We ran r2SCAN meta-GGA on a nearest-neighbor W_Hf–Ca_Hf pair in m-HfO2 (remark: the host may rearrange around Ca_Hf–W_Hf(+2)) and found that its (2+/0) transition level above the valence band is -0.08 eV. When a (1 0 0) slab of monoclinic AgVOF4 in P2_1/c (top layer F, then AgO, from the bulk band edges) is calculated with HSE06 hybrid DFT, the EA is 4.70 eV.